1. Fr2NaTlCl6 (space group Fm-3m): r²SCANh calculated gap between the highest occupied and lowest unoccupied levels 3.075 eV
2. TiVO4 (space group P21/m): PBEsol+U calculated gap between the highest occupied and lowest unoccupied levels 1.411 eV
3. stannite Cu₂ZnGeTe₄, As_Zn defect, 1 in 4: HSE calculated gap between the highest occupied and lowest unoccupied levels 0.000 eV
4. stannite-type Cu₂ZnSnS₄, Mo_Cu defect, 1 in 8: r²SCAN calculated gap between the highest occupied and lowest unoccupied levels 0.000 eV
5. Mn1 Mo1 V1 W1 (space group F4̄3m, No. 216): r²SCAN calculated gap between the highest occupied and lowest unoccupied levels 0.000 eV
6. Ba4 C2 Cu1 Na1 O10 (space group I4̄2m, No. 121), v_O (q = 0) defect (site 1 of 3), 36-atom cell: GGA-PBEsol calculated gap between the highest occupied and lowest unoccupied levels 0.465 eV
7. Pb7 S1 Se4 Te2 (space group I4mm, No. 107), v_Pb (q = 0) defect (site 3 of 7), 28-atom cell: AM05 calculated gap between the highest occupied and lowest unoccupied levels 0.134 eV
8. Hg4 Se3 Te3 Zn2 (space group Pm, No. 6), Au_Hg defect (site 4 of 4), 1 in 8: r²SCAN (remark: doubtful: the moment doesn't fit the electron count, so bands are partly filled on this k-mesh) calculated gap between the highest occupied and lowest unoccupied levels 0.000 eV
9. SnPt2S2Se4 (space group P3m1), neutral Se vacancy (site 2 of 4), 36-atom cell: HSE06+D3(BJ) calculated gap between the highest occupied and lowest unoccupied levels 0.180 eV
10. Ge1 Se1 Sn1 Te1 (space group P3m1, No. 156), Geᵢ (q = 0) defect, 48-atom cell: HSE calculated gap between the highest occupied and lowest unoccupied levels 0.000 eV
11. stannite Cu₂ZnGeS₄, Ir_Zn defect, 1 in 4: HSE calculated gap between the highest occupied and lowest unoccupied levels 0.000 eV
12. BaTiNiAs2 (space group I-4m2): MS1 calculated gap between the highest occupied and lowest unoccupied levels 0.088 eV